First-principles data

S adatom on Ta(110)
functional: RPBE
remark: not checked against measurements
adatom binding energy relative to the free atom (negative = bound): -6.224 eV

single adatom of Co on Cu(100) with one quarter of its top-layer sites taken by Ir
functional: RPBE
remark: the same calculation in r2SCAN+rVV10 missed its lab check on metal adatoms; the adatom is partly embedded, or the surface buckles under it; the added element's arrangement is assumed
adatom binding energy relative to the free atom (negative = bound): -3.404 eV